DFT results

compound, symmetry, case, functional, remark, result, experiment
VRu₅Co₄, No. 123, -, revPBE, doubtful: it includes the strain energy of another functional's geometry, ΔEf 0.21 eV atom⁻¹, -
B2 TaMo, -, +1% biaxial strain in the (111) plane, EAM (force field), without LO-TO splitting, highest-frequency Γ mode without LO–TO splitting 180 cm^-1, -
Sr₂ScNbO₆, No. 123, -, RPBE, -, "calculated direct gap Eg,dir 0.990 eV", -
Se (elemental selenium), No. 55, -, PBE+D3(BJ), doubtful, average Fermi velocity 11.53 10⁵ m/s, -
InGaZnO₄ (indium gallium zinc oxide), No. 160, +2.4% biaxial strain in the (0001) plane, hybrid DFT (HSE06), -, "calculated direct gap Eg,dir 2.924 eV", unstrained InGaZnO4 (R-3m): band gap = 3.5 eV (single crystal)
HfMoN₂, No. 123, -, DFT (r2SCAN), -, mean atomic volume 10.8 Å^3/atom, -
YLuSi2O7, C2, at 6 GPa, hybrid DFT (HSE06), -, "calculated direct gap Eg,dir 6.724 eV", -
TaNbCN, P3m1, -2.4% uniaxial strain along [0001], PW91, -, density of states within about 0.2 eV of the Fermi energy 0.488 states/eV per atom; average Fermi velocity 3.857 10⁵ m/s, -